{"compound": "beta-SiC", "system": "Cd_C, charge +1, 3 unpaired electrons, no free-carrier scattering, 1e20 defects/cm³", "method": "r²SCAN + T-matrix and Boltzmann transport", "remark": "this method missed its lab check on dopants that give free carriers; the defect's scattering is probably a little low; leaves out scattering by the defect's spin or reorientation; may not be converged in the phonon mesh", "reduction of the lattice thermal conductivity at 300 K [%]": 64, "added thermal resistivity at 300 K [m K/kW]": 3.5}
{"compound": "gas-phase reaction AlH2(iPr-amd) → AlH2(CH3) + CH3CH(CH3)NC(CH3)NCHCH3", "system": "iPr-amd: N,N'-diisopropylacetamidinate", "method": "CCSD(T)//PBE0-D3(BJ)", "remark": "the same calculation in ωB97M-V missed its lab check", "reaction enthalpy at 298 K [kJ/mol]": 270.1}
{"compound": "a-InGaZnO (In:Ga:Zn = 3:1:2)", "system": "O atom (bonded to 2 In, 1 Ga and 1 Zn; 3.14 Å from the defect) at an O vacancy holding one H (charge +1; as H on metal; the missing O was bonded to 2 In and 1 Ga; nearest metals In at 2.0 Å, In at 2.4 Å, Ga at 2.4 Å, Ga at 3.2 Å and Zn at 3.5 Å)", "method": "LAK on r²SCAN geometries", "remark": "such values missed their lab check; a learned potential made the glass; the sign means little, as η is near 1", "quadrupole coupling C_Q of ¹⁷O [MHz]": -1.79}
{"compound": "the gas-phase dissociative electron attachment e⁻ + BCl3(NMe3) → BCl2(NMe3)⁻ (as loosely held pieces) + Cl", "method": "ωB97M-V//ωB97X-D3(BJ)", "remark": "not checked against measurements", "thermochemical threshold energy at 0 K [eV]": 4.86}
{"compound": "post-reactive complex for SiHCl₃ + AlI₃ → SiCl₃I + AlHI₂ (ligand exchange, gas phase)", "system": "singlet", "method": "r²SCAN-D4//ωB97X-D3(BJ)", "remark": "not checked against measurements", "enthalpy at 298 K relative to the separated reactants [kJ/mol]": 83.7}
{"compound": "clean Cu(111) surface", "system": "Zn atom (in ClZn; bonded to Cl, and to 3 Cu of the surface) of reacted ZnCl2 (split into ClZn (on Cu) and Cl (on Cu)), coverage 1.14 per nm²", "method": "r²SCAN ΔSCF on r²SCAN+rVV10 geometries", "remark": "not checked against measurements; other products may be lower", "core-level Zn 2p3/2 binding-energy shift (relative to Zn bonded to 2 Cl in gaseous ZnCl2, after adding the adsorbate-free surface's work function) [eV]": -4.49, "initial-state part of the Zn 2p3/2 shift (relative to Zn bonded to 2 Cl in gaseous ZnCl2, after adding the adsorbate-free surface's work function) [eV]": -1.13, "final-state (screening) part of the Zn 2p3/2 shift (relative to Zn bonded to 2 Cl in gaseous ZnCl2, after adding the adsorbate-free surface's work function) [eV]": -3.36}
{"compound": "the gas-phase dissociative electron attachment e⁻ + SiH3(NiPr2) → SiH2(NiPr2) + H⁻", "method": "PBE0-D3(BJ)//ωB97X-D3(BJ)", "remark": "not checked against measurements", "thermochemical threshold energy at 0 K [eV]": 2.97}
{"compound": "amorphous-phase Si₃N₄", "system": "reaction Si-N + HF → Si-F + H-N of one molecule with one Si-N bond, at one 1.63 Å bond picked for a low transition state, with the attacked Si bonded to 4 N, and the leaving N to 2 Si at an angle of 113° to the bond", "method": "r²SCAN+rVV10", "remark": "this method missed its lab check on reaction energies; a learned potential made the glass; the molecule splits at another bond first; the attacked bond doesn't fully break", "reaction energy (from the free gas and the empty glass, negative if favourable) [eV]": -1.12}
{"compound": "gas-phase reaction WF3Cl3 → WF3Cl2 + Cl", "method": "CCSD(T)//PBE0-D3(BJ)", "bond dissociation enthalpy at 298 K [kJ/mol]": 249.3}
{"compound": "bare W(110) surface", "system": "ordered monolayer of the phosphonic acid C12H27O3P (R-PO(OH)2 → RPO3H* + ½ H2, R = dodecyl), 4.04 molecules per nm², 2 per cell", "method": "rev-vdW-DF2", "remark": "this kind of calculation missed its lab check; such changes were mostly too negative", "change in work function on coating [eV]": -2.87}
{"compound": "(0001) facet of a graphite crystal", "system": "one impact of a neutral 42 eV Ar atom, incident along the normal, on a line that passes 0.70 Å from C at the top and 0.72 Å from C at the top, slab at 0 K", "method": "r²SCAN molecular dynamics", "remark": "one trajectory, not a mean", "kinetic energy of the atoms that stay (at the run's end, after 265 fs) [eV]": 14.98, "gain in potential energy (at the run's end, after 265 fs) [eV]": 10.09, "energy carried off by the damping that stands for the surrounding solid (at the run's end, after 265 fs) [eV]": 10.22}
{"compound": "gas-phase reaction AlCpI2 → AlI2 + Cp", "method": "PBE0-D3(BJ)", "remark": "not checked against measurements", "reaction enthalpy at 298 K [kJ/mol]": 315.3, "reaction entropy at 298 K and 1 bar [J/(mol K)]": 189}